DFT results

Calculations on Mn incorporated on the Ga sublattice next to a missing N atom (Mn_Ga–v_N) in gallium nitride (lowest-energy configuration for each charge state) with DFT-HSE06 (remark: not checked against measurements) yield a defect level E(+1/0) − E_v, hydrostatic strain with ΔV/V₀ = -1.5% of 0.857 eV, a defect level E(+1/0) − E_v, hydrostatic strain with ΔV/V₀ = +1.5% of 0.835 eV, a Fermi level above E_V at which the stable charge state changes between +1 and 0, with -2% biaxial strain in the (001) plane of 0.648 eV, a Fermi level above E_V at which the stable charge state changes between +1 and 0, with +2% biaxial strain in the (001) plane of 0.894 eV, an ε(+1/0) − E_VBM for the lowest-energy orientation under [100] uniaxial stress at -1% strain of 0.778 eV and an ε(+1/0) − E_VBM for the lowest-energy orientation under [100] uniaxial stress at +1% strain of 0.850 eV. With r²SCAN+rVV10 with HSE06 band edges, we obtain for Pt incorporated on the Zn sublattice (Pt_Zn) in MgZnSe2 (P-4m2) (alloy with an ordered atomic arrangement) a no-phonon line energy for hole trapping by the defect in charge state -1 of 1.79 eV, a relaxation energy E_rel (hole capture, initial charge -1) of 0.78 eV, a mean phonon energy ħω for hole capture at q = -1 of 15 meV, a lower-bound Huang-Rhys factor for capture of a hole by the defect with charge -1 of 51.8, a classical energy barrier for hole capture by multiphonon emission at charge -1 of 0.32 eV and a PL band width W(300 K) for hole capture by the -1 state of 0.48 eV. With RPBE//r²SCAN+rVV10, we obtain for the reaction Ga* + 3 HCl(g) + 2 CH3CN(g) → Ga vacancy holding 3 H + GaCl3(CH3CN)2(g) at a top Ga atom (originally bonded to 3 O) on clean (010) facet of β-Ga2O3 (periodic surface cell, 1.37 nm² in area) (remark: not checked against measurements; the surface is metastable, as it has a lower form) an overall reaction energy per removed atom of -4.47 eV. Calculations on the reaction As4(g) → As4* (adsorption of a growth species) on clean Si(111)-(2×2) adatom reconstruction (slab model with a 1.54 nm² lateral cell) with r²SCAN+rVV10 (remark: not checked against measurements; includes a rearrangement of the surface) yield an adsorption energy (negative values indicate binding) of -1.39 eV. With DFT-HSE06, we obtain for Al incorporated on the Hf sublattice next to N incorporated on the O sublattice (Al_Hf–N_O) in o-hafnium oxide (Pca21) (charge +3, spin 1/2, on the O site with 3 Hf at a mean 2.10 Å, about C1 symmetry, nucleus: N with 2 O at 1.32 to 1.35 Å and 1 Al at 1.95 Å, part of the defect and with the most spin) (remark: the electron may be partly the host's own) an isotropic part of the nitrogen-14 hyperfine tensor of 44.1 MHz, a dipolar hyperfine coupling T of ¹⁴N (A∥ = A_iso + 2T) of 35.5 MHz, a C_Q(¹⁴N) of 4.80 MHz, an EFG asymmetry parameter η of 0.48, a local spin population from Voronoi analysis of 0.582 electrons and a s-projected spin magnetization within the atom's PAW sphere of 0.022 electrons. With PBEsol on HSE06 geometries, we obtain for Ti incorporated on the Hf sublattice next to a missing O atom (Ti_Hf–v_O) in zircon-type hafnium silicate (charge -2, spin 1, about Cs symmetry, nucleus: O with 1 Si at 1.61 Å, 1 Hf at 2.17 Å and 1 Ti at 2.21 Å, 2.21 Å from the atom with the most spin, mean of 2 alike) an a_iso(¹⁷O) of 3.28 MHz, an anisotropic ¹⁷O hyperfine coupling constant b (A∥ = a + 2b) of -0.67 MHz, a ¹⁷O nuclear quadrupole coupling e²Qq/h of -2.69 MHz and a local spin population from Voronoi analysis of 0.024 electrons. With PBEsol ΔSCF on r²SCAN+rVV10 geometries, we obtain for a Cl atom (bonded to W, and to 2 Mo of the surface) of intact adsorbed WCl5 on Mo(110), with half a layer of O in threefold hollows (2×1) (coverage 0.89 per nm²) (remark: its lab check passed, but had no case like this; partly dissociated, with a bond stretched by over 18%; at best metastable, as a reacted form is lower) an E_B(Cl 2p3/2) (E_F = 0, calibrated to one experimental line) of 198.81 eV. With DD-PBE0 on HSE06 geometries, we obtain for Hg on Mg's site in MgO (Fm-3m) (charge +1, spin 1/2, about D4h symmetry, nucleus: Mg with 6 O at 1.99 to 2.12 Å, 4.28 Å from the atom with the most spin, mean of 2 alike) (remark: the isotropic part lacks core polarization) an isotropic part of the ²⁵Mg hyperfine tensor of 0.56 MHz and a ²⁵Mg axial hyperfine parameter b (A∥ = a + 2b) of 0.03 MHz.